First-principles data

| Formula | Space group | Case | Method | Result |
|---|---|---|---|---|
| NaCu$_4$S$_4$ (sodium copper sulfide) | P$\bar{3}$m1 | neutral $\mathrm{V_{Na}}$ defect, 36-atom simulation cell | r2SCAN | D(E) averaged from about 0.4 eV below to about 0.4 eV above E$_F$ 0.304 states/eV per atom |
| CoPd2Al3 | P4/mmm | Au substituting for Co, 1 in 4 | r2SCAN+rVV10 | D(E) averaged from about 0.4 eV below to about 0.4 eV above E$_F$ 0.313 states/eV per atom; DOS spin polarization near E$_F$ -13.64 %; maximum site-projected spin moment 1.334 μ_B |
| Sc$_5$Bi$_4$Te (scandium bismuth telluride) | I4/m | - | GAM | D(E) averaged from about 0.4 eV below to about 0.4 eV above E$_F$ 0.389 states/eV per atom |
| LaGaAl intermetallic | P6$_3$/mmc | $\mathrm{Pb_{Ga}}$ defect, 1/8 substitution | MS-PBEl | D(E) averaged from about 0.4 eV below to about 0.4 eV above E$_F$ 0.541 states/eV per atom |